First-principles data

Si-terminated ZrSi$_{2}$(021) with one Zr atom 4.6 Å below the surface replaced by O, c < a < b setting, O moves off the lattice site on relaxation / rev-vdW-DF2 / O–Zr nearest-neighbour distance 2.36 angstrom